Formula  Symmetry  Theory  Remark  Result
monoclinic Mo$_4$O$_{11}$  -  optB88-vdW//rev-vdW-DF2  not checked against measurements; has imaginary modes; its phonons are doubtful  harmonic enthalpy of formation at 298 K (from solid Mo and O2 gas at 1 bar) -2.164 eV/atom
Al$_5$Co$_2$  No. 194  optB88-vdW//rev-vdW-DF2  -  harmonic enthalpy of formation at 298 K -0.470 eV/atom
arsenopyrite-type RhP2  P21/c  RPBE//rev-vdW-DF2  not checked against measurements  harmonic enthalpy of formation at 298 K (from solid Rh and black phosphorus) -0.653 eV/atom
molybdenum monoboride  No. 141  r2SCAN+rVV10//rev-vdW-DF2  not checked against measurements  harmonic enthalpy of formation at 298 K -0.549 eV/atom